Simulation summary

Formula  Space group  Functional  Result
rhombohedral ThBaAs₂  R3̄m  r2SCAN+rVV10  bulk modulus B0 63 GPa
hexagonal Be₂Ni₃Mg  P6/mmm  r²SCAN  modulus of rigidity (G) 76 GPa; Young's modulus of elasticity 193 GPa
monoclinic RbAlSe₂O₈  C2/m  r²SCAN  average volume per atom 16.0 A^3/atom
orthorhombic Lu₂Se₃ (lutetium sesquiselenide)  Pnma  r2SCAN+rVV10  formation energy -2.04 eV/atom